First-principles data

compound  space group  theory  result
tetragonal KUSi2O7  No. 127  r2SCAN+U  Si–O nearest-neighbor distance 1.61 Å; U–O nearest-neighbor distance 2.07 Å; K–O nearest-neighbor distance 3.00 Å
monoclinic ScNi4  No. 12  r2SCAN  formation energy -0.33 eV/atom